DFT results

Crystal  System  Functional  Remark  log10 of the reactive sticking probability at 300 °C, assuming no blocking by the layer
reaction Co(Me-amd)2* → Co(CH3NC(CH3)NCH2)(Me-amd)* + H* on Co/Si-terminated CoSi(100) precovered with 3.8 I per nm²  1.56 nm² cell, Me-amd: N,N'-dimethylacetamidinate  harmonic transition-state theory on RPBE//rev-vdW-DF2  the barrier may be far too high, as the path may not begin at the reactant's lowest pose; the search may have missed a lower arrangement of the layer; any barrier to entering the layer is left out; may be too fast, as any rise to the separated fragments isn't counted  -19.0
the reaction HI* → H* + I* on Ir(111) precovered with 13.6 F per nm²  1.03 nm² cell  harmonic transition-state theory on r2SCAN+rVV10//rev-vdW-DF2  the same calculation in rev-vdW-DF2 missed its lab check on clean surfaces' barriers; any barrier to entering the layer is left out  0.0
Rh(211) surface step HCOOH(a) → CHOH(a) + O(a) (1.7 MeCp/nm² preadsorbed)  1.78 nm² cell  harmonic transition-state theory on RPBE//rev-vdW-DF2  the layer has a lower arrangement that the search missed; any barrier to entering the layer is left out  -11.3
the reaction CH3CH2OH* → CH3CHOH* + H* on Ru(0001) precovered with 1.9 (MeCp) per nm²  1.59 nm² cell  harmonic transition-state theory on rev-vdW-DF2  this method missed its lab check on clean surfaces' barriers; any barrier to entering the layer is left out  -4.1